First-principles data

When C2ClNO in P-1 (1.5 GPa) is calculated with PBEsol+D3(BJ) (remark: doubtful), the harmonic average of the effective mass of holes over crystal directions is 3.332 m_0.

We ran r2SCAN on AuNa4H3 in Fmmm and found that its harmonic average of the effective mass of holes over crystal directions is 0.655 m_0.

We ran r2SCAN on wurtzite AlN (shear strain of +4.5% between the [1-100] and [11-20] directions) (remark: doubtful: the result may have an error that comes from the set-up or the analysis) and found that its harmonic average of the effective mass of holes over crystal directions is 0.744 m_0.

We ran vdW-DF-C09 on ordered Sn0.5Ge0.5S0.5Te0.5 in Pm and found that its harmonic average of the effective mass of holes over crystal directions is 0.267 m_0.

When Ba2YNbO6 in Fm-3m is calculated with TPSS (remark: doubtful), the harmonic average of the effective mass of holes over crystal directions is 1.433 m_0.

When monoclinic HfO2 in P21/c (+1.5% shear strain between [010] and [001]) is calculated with rSCAN, the harmonic average of the effective mass of holes over crystal directions is 2.464 m_0.

We ran PBEsol on CoZnNaH6 in P312 (remark: doubtful) and found that its harmonic average of the effective mass of holes over crystal directions is 1.872 m_0.

When ScPS4 in P-1 (-2.25% (001) biaxial strain, out-of-plane dimension fixed) is calculated with LDA, the harmonic average of the effective mass of holes over crystal directions is 1.116 m_0.